First-principles data

Formula  Space group  Functional  Volume [Å³/atom]
InScN2  P-4m2  DFT (PBEsol)  14.8
Cs2NiF6  Fm-3m  MACE-MPA-0 (machine-learned potential)  22.2